According to ωB97M(2)//PBE0-D3(BJ), gaseous MoF5 (10 Pa in 100 Pa of N2) (remark: not checked against measurements; a ground state's spin is unsure) has a log10 of the equilibrium monomer fraction at 100 °C, per formula unit of -2.8, a log10 of the equilibrium monomer fraction at 200 °C, per formula unit of -0.2, a log10 of the equilibrium monomer fraction at 300 °C, per formula unit of 0.0 and a log10 of the equilibrium monomer fraction at 400 °C, per formula unit of 0.0.
According to transition-state theory on r²SCAN+rVV10, the reaction Ru(tmm)(CO)3 → Ru(tmm)(CO)2* + CO (Ru(tmm)(CO)3 = tricarbonyl(trimethylenemethane)ruthenium) at a full inhibitor layer of trimethoxy(propyl)silane (bound by Si(nPr)(OMe)3 + H* → SiC5H13O2* + CH4O; 2.8 per nm²) on a-SiO₂ with a surface OH coverage of 4.1 per nm² (1.45 nm² cell, gas at 10 Pa) (remark: not checked against measurements; a structure isn't fully relaxed; from a constrained structure, not a true saddle; one patch of a glass that a learned potential made; the slab has a lower form; with estimated vibrations) has a log10 of the frequency factor for reaction of the adsorbed molecule in s⁻¹ at 250 °C of 11.9 and a log10 of the rate constant from the adsorbed state in s⁻¹ at 250 °C of -50.3.
According to HISS, an oxygen–hydrogen defect pair (Oᵢ–Hᵢ) in InGaZnO₄ (space group P2/m, #10) (with its cations ordered, net spin 0 μB at charge +1 and 1 μB at charge 0, in a metastable form at charge +1) (remark: a lower electronic state was found; one charge is never the lowest (negative U); one vibration describes it poorly; such values missed their lab check) has a Huang-Rhys parameter for charge state +1, from the relaxed geometry of charge state 0 of 81, an accepting-mode phonon energy ħΩ for charge state +1, along the +1/0 configuration coordinate of 47 meV and an accepting-mode phonon energy ħΩ for charge state 0, along the +1/0 configuration coordinate of 28 meV.
At the r²SCAN molecular dynamics level, one impact of a neutral 15 eV Ar atom on Ru(0001) without adsorbates (incident along the normal, aimed at a point 0.1 Å from the middle of the widest gap between the top atoms, on a line that passes 1.46 Å from Ru at the top and 1.58 Å from Ru at the top, slab at 0 K, depths below the host's highest atom, negative above it) (remark: one trajectory, not a mean) shows a slab KE at t = 1.3 fs of 0.00 eV, a slab KE at t = 8.9 fs of 0.00 eV, a slab KE at t = 16.6 fs of 0.00 eV, a slab KE at t = 24.4 fs of 0.01 eV, a slab KE at t = 33.1 fs of 0.17 eV and a slab KE at t = 39.9 fs of 1.20 eV.
According to DFT-r2SCAN, the migration of a lattice Au atom into a neighboring V_Au site in AuAl (space group P2₁/m, #11) (2.93 Å jump with fractional vector -0.38, -0.5, -0.01, from the 2e Au site whose nearest neighbor is Al at 2.59 Å to an equivalent one, cell with β = 92°) (remark: not checked against measurements) has a forward hop barrier of 0.86 eV.
At the transition-state theory on HSE06-D3(BJ)//r²SCAN+rVV10 level, the reaction SiHCl3(g) → SiCl3* + H* (dissociative adsorption) at neighbouring atoms of two dimers in one row (bare Si and bare Si) on otherwise H-covered Si(001)-2×1 (2.36 nm² cell) (remark: r2SCAN+rVV10 missed its lab check on barriers) shows a log10 of the surface reaction rate constant in s⁻¹, starting from the adsorbed state, at 1000 °C of 12.3.
According to rev-vdW-DF2, the band of the C-C stretch of CH bonded to two C and Hf (the higher in wavenumber of 2 such; 2 modes per cell) at the reacting site after the step N-H* + HfCp(NMe2)3 → N-Hf(C5H5)(NMe2)2* + HNMe2 on β-Si₃N₄(0001) surface terminated with 6.0 NH₂ and 6.0 NH per nm² (1.5 nm² cell) (remark: the product may have lower forms) has an average length of the bonds undergoing the stretching vibration of 1.420 angstrom.
At the PBEsol on r²SCAN geometries level, vacancy-mediated copper self-diffusion in Cu (space group Fm3̄m, #225) (self-diffusion) shows an intrinsic diffusion activation energy (equilibrium vacancies) of 2.07 eV.
According to transition-state theory on r²SCAN+rVV10, the reaction O-H* + CoCp(CO)2 → O-Co(CO)2* + CpH (CoCp(CO)2 = dicarbonyl(cyclopentadienyl)cobalt) on a-Al₂O₃ with a surface OH coverage of 7.2 per nm² (1.11 nm² cell, gas at 10 Pa) (remark: this method missed its lab check on sticking probabilities; one patch of a glass that a learned potential made; the slab has a lower form) has a log10(k_rev/s⁻¹) at 250 °C of 6.7 and a log10 of the probability of reaction per gas-surface collision at 250 °C of -10.8.
According to HSE06-D3(BJ)//r²SCAN+rVV10, the reaction Hf* + 4 Cl* + 3 H2(g) → Hf vacancy + HfH3Cl(g) + 3 HCl(g) at a top Hf atom (originally bonded to 4 O and 3 Cl) on chlorinated monoclinic HfO₂(1̄11) surface at a Cl coverage of 9.2 nm⁻² (1.31 nm² cell) (remark: r2SCAN+rVV10 missed its lab check on which materials etch; includes the strain of a crowded layer; may include a rearrangement of the surface) has a ΔE_rxn per atom removed (overall reaction) of 7.99 eV.
According to a collision-limit estimate on PBE0-D3(BJ), the gas-phase reaction Mo(NtBu)2(NMe2)2 → Mo(NtBu)2(NMe2) + NMe2 (remark: not checked against measurements) has an upper-bound log10 k(p→∞) at 200 °C, with k in s⁻¹ of -13.1, an upper-bound log10 k(p→∞) at 300 °C, with k in s⁻¹ of -7.3 and an upper-bound log10 k(p→∞) at 400 °C, with k in s⁻¹ of -3.2.
According to DD-RSH-CAM, the platinum interstitial in rhombohedral LaAlO₃ (space group R3̄c, #167) (remark: not converged with the cell's size; a lower state may be missing; spin-orbit coupling matters here, and is left out; less sure for a partly filled d or f shell; r2SCAN misplaces the host's 4f levels; the carriers may be the host's own; a charge may not be stable; the host's gap may be too wide; this method missed its lab check) has a (3+/2+) CTL above the VBM of 0.50 eV and a (3+/2+) CTL below the CBM of 5.89 eV.
According to LAK on r²SCAN geometries, Si (Fd-3m) with Ga on 0.463% of the Si sites (2.3×10²⁰ cm⁻³) (periodic array of neutral dopants, at the undoped r2SCAN lattice, no spin-orbit coupling) (remark: not checked against measurements) has a rigid-band Fermi energy measured downward from the valence band edge of the dopant-free host at matched hole density of 0.117 eV and a DOS at the Fermi level in the rigid-band approximation (undoped host, same hole density) of 3e+21 per eV per cm³.
At the transition-state theory on rev-vdW-DF2//r²SCAN+rVV10 level, the reaction Ru(EtCp)2 → C14H17Ru* + H* (by C-H scission; Ru(EtCp)2 = bis(ethylcyclopentadienyl)ruthenium) at a full inhibitor layer of bis(dimethylamino)dimethylsilane (bound by SiMe2(NMe2)2 → SiC6H17N2* + ½ H2; 2.0 per nm²) on clean (110) facet of Mo (1.54 nm² cell, gas at 10 Pa) (remark: not checked against measurements; an unconfirmed saddle; assumes that the H is carried off; the inhibitors move aside, over an unknown barrier; with estimated vibrations) shows a log10 of the net turnover frequency in s⁻¹ at 150 °C, neglecting competing reactions of -3.9, a log10 of the net turnover frequency in s⁻¹ at 250 °C, neglecting competing reactions of -3.4 and a log10 of the net turnover frequency in s⁻¹ at 350 °C, neglecting competing reactions of -3.1.
At the scalar-relativistic LDA level, the Fe–Cu pair (neutral atoms, isolated) (lowest electronic state found, spin-unrestricted) (remark: unlike r2SCAN's) shows an excess of α over β electrons at an interatomic distance of 1.6 Å of 3, an excess of α over β electrons at an interatomic distance of 1.8 Å of 3 and an excess of α over β electrons at an interatomic distance of 2 Å of 3.
According to RPBE//rev-vdW-DF2, Al(N(CH₃)₂)2Cl on Al/Ni-terminated NiAl(110) (remark: the same calculation in rev-vdW-DF2 missed its lab check) has an E_ads (negative if bound) of -1.04 eV and an E_form (ref. Al(s), CH₄(g), NH₃(g), HCl(g), H₂(g)) of 2.16 eV.
According to r²SCAN+rVV10, gallium-doped wurtzite Al₀.₇₅Sc₀.₂₅N (16.7% of cation sites) ((0001) film at -3% biaxial strain, one quasi-random Al28Sc12Ga8N48 cell, uniform polarization reversal through the layered hexagonal structure) (remark: this method missed its lab check; real films switch at far lower fields) has an intrinsic Ec from the steepest slope of the path (forward) of 43.2 MV/cm and an Ec,int from the path's maximum slope, backward direction of 43.7 MV/cm.
According to B3LYP-D4/C-PCM, the first intermediate in the aqueous cleavage of the Si-O bond of SiF3-OSi(OH)2F (a cluster model of SiO2) by F⁻ (3 further explicit waters, etchant at 1 mol/L, associative path; at this point: adduct) has a r(Si–O_leaving) of 1.644 angstrom.
According to LAK on r²SCAN geometries, an In atom (bonded to 6 O at 2.10 to 2.31 Å) in amorphous In-Zn oxide (In:Zn = 1:1) (defect-free, quenched sample 4) (remark: such values missed their lab check, which had only other elements; a learned potential made the glass) has a nuclear quadrupole interaction constant C_Q(¹¹⁵In) of 253 MHz.
According to DFT-PBEsol, the jump of one solute Pt atom into a neighboring Rh vacancy in Rh (space group Fm-3m) (2.69 Å jump with fractional vector 0, 0.5, 0.5) (remark: not checked against measurements) has a forward hop barrier of 1.83 eV.
At the scalar-relativistic r²SCAN level, the Rb–Tc pair (neutral atoms, isolated) (lowest electronic state found, classical scattering by the repulsive part of the potential, Rb striking Tc at rest, by laboratory energy) (remark: not checked against measurements) shows a nuclear stopping cross section per target atom at a projectile energy of 187 eV of 444 eV Å², a nuclear stopping cross section per target atom at a projectile energy of 562 eV of 851 eV Å², a nuclear stopping cross section per target atom at a projectile energy of 1873 eV of 1550 eV Å² and a nuclear stopping cross section per target atom at a projectile energy of 5619 eV of 2410 eV Å².
According to DFT-r2SCAN, a silicon interstitial in zinc-blende SiGe (an ordered alloy, charge +2, Td symmetry, local vibrational mode: the highest of 2 found about its light atoms, mostly of atoms other than the defect's Si, 3-fold degenerate) (remark: further local modes may be missing) has a harmonic wavenumber of 420 1/cm and a harmonic mode frequency ω (64-site supercell, Brillouin zone sampled at one point) of 426 1/cm.
At the optB86b-vdW level, a 4-layer stack of BN in Ab Ca Ac Ca stacking (sites lettered from the bottom, anions in capitals) (remark: not checked against measurements) shows a site-averaged electrostatic potential difference φ_2 − φ_1 (layers indexed bottom to top) of -114.7 mV, a site-averaged electrostatic potential difference φ_3 − φ_2 (layers indexed bottom to top) of -2.2 mV and a site-averaged electrostatic potential difference φ_4 − φ_3 (layers indexed bottom to top) of -23.7 mV.